Computed values

Compound, Symmetry, Case, Method, Remark, Result
ScAgF4, P4/mmm, -, WC, doubtful, hole mass (harmonic mean over directions) 4.198 m_e
Sr2CaNi3Si6, C2/m, -, HSE06, -, calculated band gap 0.0 eV
ordered WNbSi3.5Ge0.5, I4mm, -, HSE06, -, formation energy -0.4 eV per atom
GaAl2PAs2, I-4m2, -, HSE06, -, calculated band gap 2.1 eV
Ti4V2C3, P31m, -, mBEEF, -, volume 12 Å³ per atom
MgPb2SnS4, C2/m, -, GGA-PBEsol, -, bulk modulus 61 GPa
LiAg5Sb2O8, P-4, -, HSE06, doubtful, calculated band gap 1.2 eV
Ba3CaTe4, Cmmm, +1% biaxial strain in the (001) plane, HSE06, -, calculated smallest direct gap 2.297 eV
ordered Mg0.2Cd0.2Zn0.6O, R3m, -, BEEF-vdW, -, volume 13 Å³ per atom
Mg3Pd4In2, P-3m1, -, r2SCAN+SOC, -, density of states within about 0.2 eV of the Fermi level 0.340 states/eV per atom
MgTiGa2, P4/mmm, -, r²SCAN, -, volume 16 Å³ per atom
BaZnGaSi2, I-4m2, -, GGA-PBEsol, -, volume 20 Å³ per atom
TlAsF6, R-3, -, LDA, -, volume 14 Å³ per atom
Cd5MgSTe5, P3m1, -, r²SCAN, -, density 5.223 g/cm³; mean distance to the nearest neighbour 2.754 Å; lattice constant a 4.548 Å; lattice constant c 22.30 Å; mean distance from the Mg site to its 4 nearest neighbours 2.789 Å
BaBeGeO4, Cm, -, r²SCAN, -, electron effective mass 0.47 electron masses
HfCuIn, Immm, -, r²SCAN, -, "density of states within about 0.2 eV of the Fermi level 0.676 states/eV per atom; Drude plasma energy (mean over directions) 4.422 eV; resistivity times mean free path, ρλ (mean over directions) 11.77 10⁻¹⁶ Ω m²"